Calculated properties

Task: estimate the r²SCAN result for the Y_Hf-Cu_i associate in monoclinic HfO2 (P21/c, no. 14) (in its lowest form at each charge) (remark: not checked against measurements).
Answer: E(+1/0) - E_VBM 1.96 eV, ∂(ε(+1/0) − E_VBM)/∂P -20 meV/GPa and pressure coefficient of the (+1/0) transition level relative to the conduction band, as depth below the CBM 25 meV/GPa

Q: What does r2SCAN+rVV10 + SOC give for the O adatom defect in free-standing monolayer SnO (remark: the adatom has sunk in, nearly as a split interstitial; one charge is never the lowest in HSE06 (negative U); such values missed their lab check)?
A: The E(0/-1) - E_VBM is 2.39 eV, the E_CBM - E(0/-1) is 1.02 eV and the charge-state transition energy E(0/-1) on the absolute vacuum scale is -3.47 eV.